DFT results

Within mBJ, orthorhombic BaSnTi₂O₆ (Amm2, No. 38) is found to have a theoretical smallest direct gap of 2.192 eV.
rhombohedral Cs₄MnNi₃F₁₂ (R3̄m, No. 166) was studied in PBE+U, where its largest spin moment on one atom equals 4.670 μB.
Within PET-MAD-S 1.6 (machine-learned potential), tetragonal ordered Cd₀.₅Zn₀.₅S (P4̄m2, No. 115) is found to have a volume of 22 Å³/atom.
orthorhombic As₂CoAlO₆ (Pmm2, No. 25) was studied in DFT (LDA), where its net moment equals 0.4 μB/atom.
monoclinic BiNbSe₄ (P2/m, No. 10) (+4.5% equibiaxial strain in (100)) was studied in DFT (LDA), where its density of states within about 0.2 eV of the Fermi level equals 0.238 states/eV per atom.
Within revPBE, YTiO2S (P4/mmm) is found to have a theoretical band gap of 0.0 eV.
HfTaNb5N7 (Cm) was studied in DFT-PBEsol, where its mean distance from the Hf site to its 6 nearest neighbours equals 2.193 Å.
Within DFT-PBE, trigonal CoAg₂Al₅ (P3̄m1, No. 164) is found to have a density of states within about 0.2 eV of the Fermi level of 0.445 states/eV per atom, a spin polarisation near the Fermi level of -3.53 % and a largest spin moment on one atom of 0.667 μB.